When YNbO4 (space group Cmmm) is calculated with PBEsol, the transverse speed of sound in a polycrystal is 3.862 km/s and the elastic Debye temperature is 546.1 K.

When KAu2PSe4 (space group I222) is calculated with BEEF-vdW, the transverse speed of sound in a polycrystal is 0.939 km/s and the elastic Debye temperature is 100.9 K.